crystal  method  Sc-H distance (new bond in the first product) [Å]  Sc-H Mayer bond order (new bond in the first product)  Hirshfeld charge on the Sc in the first product [e]  Al-Cl distance (new bond in the second product) [Å]  Al-Cl Mayer bond order (new bond in the second product)  Hirshfeld charge on the Al in the second product [e]
gas-phase ligand exchange between ScHCl2 and AlH3 to form ScH2Cl and AlH2Cl  ωB97X-D3(BJ)  1.81  0.96  0.72  2.10  1.18  0.52